First-principles data

Q: What does r²SCAN and r²SCAN+rVV10 give for TlSmP2Se6 (P21)?
A: The maximum polar-mode LO frequency ω_LO is 506 1/cm.

Task: estimate the r²SCAN+U and HSE06 result for Cr2F5 (C2/c, No. 15).
Answer: maximum polar-mode LO frequency ω_LO 729 1/cm

Task: estimate the r²SCAN and r²SCAN+rVV10 result for Ba2CaTe3 (P-3m1, No. 164).
Answer: maximum polar-mode LO frequency ω_LO 200 1/cm

Q: What does DFT (r2SCAN) give for SrBi2O6 (P6_3/mcm, No. 193)?
A: The maximum polar-mode LO frequency ω_LO is 586 1/cm.